Computed values

Within r2SCAN ΔSCF on r2SCAN+rVV10 geometries, a Br atom (bonded to Al, and to 2 Cu of the surface) of intact adsorbed AlBr3 on bare Cu(111) (coverage 1.14 per nm²) (remark: its lab check passed, but had no case like this) is found to have a core-level Br 3d5/2 binding energy (from the Fermi level, calibrated to one measured line) of 69.00 eV.